Simulation summary

Task: estimate the LDA result for rutile vanadium dioxide (under 4.5 GPa pressure).
Answer: total magnetic moment per atom 0.30 μ_B/atom

Task: estimate the PBEsol result for tetragonal NbNiSi2 in P4/nmm, #129.
Answer: total magnetic moment per atom 0.04 μ_B/atom

Q: What does WC give for tetragonal LaMnFePb2 in I-4m2, #119 (remark: not the ground state)?
A: The total magnetic moment per atom is 1.27 μ_B/atom.

Q: What does optB86b-vdW give for trigonal VWSe2Te2 in P3m1, #156?
A: The total magnetic moment per atom is 0.14 μ_B/atom.

Task: estimate the HSEsol result for tetragonal Fr2MnI2Cl4 in I4/mmm, #139 (ε_biax = -1% in the (001) plane).
Answer: total magnetic moment per atom 0.33 μ_B/atom

Task: estimate the v2-sregTM result for tetragonal Mn2FeAl3 in P4/mmm, #123.
Answer: total magnetic moment per atom 0.71 μ_B/atom

Task: estimate the r²SCAN result for rhombohedral CaMnF6 in R-3, #148 (+1.5% biaxial strain in (0001), no Poisson relaxation) (remark: doubtful: it relaxed to a cell whose proportions differ from the given one's by over 8%).
Answer: total magnetic moment per atom 0.38 μ_B/atom

Task: estimate the r2SCAN+rVV10 result for cubic Ta3Ni in Pm-3n, #223 (same cell size and shape as V3Ni).
Answer: total magnetic moment per atom 0.00 μ_B/atom

Q: What does rMS-RPBEl give for hexagonal Ru6ZnGaSn4 in P6/mmm, #191?
A: The total magnetic moment per atom is 0.38 μ_B/atom.

Q: What does PBEsol+SOC give for tetragonal Co4Si in I4/m, #87?
A: The total magnetic moment per atom is 0.92 μ_B/atom.

Task: estimate the HSE06 result for CdMn2SnO6 in R3 (on the lattice of ZnMn2SnO6).
Answer: total magnetic moment per atom 0.80 μ_B/atom

Task: estimate the LDA result for tetragonal KCoO2 in P4/nmm, #129 (ε_biax = +1% in the (001) plane) (remark: not the ground state).
Answer: total magnetic moment per atom 1.00 μ_B/atom